Calculated properties

* gas-phase negative ion formation via e⁻ + TeO2F → TeOF⁻ + O: ωB97M-V//ωB97X-D3(BJ) (remark: not checked against measurements) thermochemical threshold energy at 0 K 0.47 eV
* Ru (0001), bare, reaction Hf(OtBu)4 → Hf(OtBu)3* + OtBu* (Hf(OtBu)4 = tetrakis(tert-butoxo)hafnium) at a full inhibitor layer of 3-hexyne (bound by hexyne → C6H9* + ½ H2; 3.2 per nm²), less one molecule per cell,, cell footprint 1.57 nm²: r²SCAN+rVV10 (remark: not checked against measurements; from a constrained structure, not a true saddle; the inhibitors move aside, over an unknown barrier) transition-state energy (relative to the separated reactants) 2.29 eV, activation barrier (from the adsorbed state) 3.18 eV, shift of the transition-state energy by the inhibitor (inhibited less uninhibited surface, each at its best site) 4.73 eV
* gaseous tris(dimethylamino)silane (SiH(NMe2)3), N atom (bonded to 2 C and Si; one of 3 alike), isolated, in vacuum: r²SCAN ΔSCF on r²SCAN+rVV10 geometries core-level N 1s binding energy (from the vacuum level, calibrated to one measured line) 403.75 eV, core-level N 1s binding-energy shift (relative to N bonded to 3 H in gaseous NH3) -1.77 eV, initial-state part of the N 1s shift (relative to N bonded to 3 H in gaseous NH3) -0.06 eV, final-state (screening) part of the N 1s shift (relative to N bonded to 3 H in gaseous NH3) -1.71 eV
* non-crystalline InGaZnO4, O atom (bonded to 2 In and 2 Zn; 3.90 Å from the defect) at an O vacancy (charge 0; the missing O was bonded to 1 In, 1 Ga and 2 Zn; nearest metals In at 1.7 Å, Ga at 1.7 Å, Zn at 2.4 Å, Zn at 2.8 Å and In at 3.6 Å): r2SCAN meta-GGA (remark: not checked against measurements; a learned potential made the glass; with the core hole its sign may differ) initial-state O 1s binding-energy shift (relative to its element's mean in the defect-free film) 0.00 eV, initial-state O 1s binding-energy shift (relative to the same atom without the defect) -0.21 eV
* Mg2Ga5 (I4/mmm), after r2SCAN structural relaxation: r²SCAN + SOC product ρλ of resistivity and mean free path (constant mean free path, along a) 16.8 ×10⁻¹⁶ Ω m², product ρλ of resistivity and mean free path (constant mean free path, along c) 30.1 ×10⁻¹⁶ Ω m², product ρλ of resistivity and mean free path (constant mean free path, from the conductivity's mean over directions) 19.7 ×10⁻¹⁶ Ω m²
* CsCl-type RuAl(110) / 4 atomic planes of hcp Ti(0001) / CsCl-type RuAl(110) junction, stack listed bottom to top, 6:10:6 surface unit cells, maximum strain 1.1%, twist between close-packed rows of successive crystals 19° then 19°: LAK + Landauer transport (remark: the same calculation in r2SCAN missed its lab check on sharp joins of pure metals; an idealized interface) specific resistance 4.25 fΩ m², mean electron reflection probability 85.3 %, Landauer conductance per area 0.2009 ×10¹⁵ S/m²
* gas-phase reaction [Cd(OEt)2]2 → 2 Cd(OEt)2: a collision-limit estimate on ωB97M-V//PBE0-D3(BJ) (remark: not checked against measurements) log10 of an upper bound on the high-pressure rate constant in s⁻¹ (200 °C) 0.6, log10 of an upper bound on the high-pressure rate constant in s⁻¹ (300 °C) 3.8, log10 of an upper bound on the high-pressure rate constant in s⁻¹ (400 °C) 6.1
* α-phase In2Se3 monolayer, at -2% biaxial strain, in a form with sixfold metals and the middle anion centred (AbCaB), on the polar form's lattice: GGA-PBEsol (remark: not checked against measurements) energy relative to the polar form -3.04 meV per 5-atom cell
* methylated amorphous SiO2 (a model of SiOCH), with 2.8 Si-CH3 and 1.4 OH per nm², reaction O-H* + SiH3(NSi2H6) → O-SiH3* + disilazane, 1.45 nm² cell: ωB97M-V//r²SCAN+rVV10 (remark: not checked against measurements; one patch of a glass that a learned potential made; the slab may have a lower form) reaction energy (from the separated reactants to the adsorbed products) -1.03 eV, reaction energy (from the separated reactants to the separated products) -0.59 eV, desorption energy of the gaseous product 0.43 eV
* one iodine atom incorporated on the nickel sublattice of NiAl at 4.2 Å below the Al/Ni-terminated (110) face: rev-vdW-DF2 height of I above the clean surface's top atoms -3.92 Å, displacement of I from the lattice site 0.24 Å, distance from I to the nearest Al 2.68 Å, distance from I to the nearest Ni 2.76 Å, Bader charge of I -1.12 e, largest displacement of a host atom 0.49 Å
* Al(N(CH3)2)2F* → Al(N(CH3)2)2* + F* on the Al-terminated γ-TiAl(110) surface: RPBE//rev-vdW-DF2 activation barrier from the adsorbed reactant 0.59 eV, energy of the transition state relative to the gas-phase reactant -0.98 eV
* amorphous Ta2O5 with 4.7 OH per nm², reaction O-H* + HfCl4 → O-HfCl3* + HCl at a full inhibitor layer of butanethiol (bound by BuSH + OH* → C4H9S* + H2O; 3.1 per nm²), less one molecule per cell,, 1.27 nm² cell, gas at 10 Pa: transition-state theory on HSE06-D3(BJ)//r²SCAN+rVV10 (remark: not checked against measurements; one patch of a glass that a learned potential made; the separated products may be too high; the slab has a lower form; with estimated vibrations) Arrhenius activation energy of desorption of the gaseous product (250 °C) 0.26 eV, log10 of the rate constant of desorption of the gaseous product in s⁻¹ (250 °C) 12.9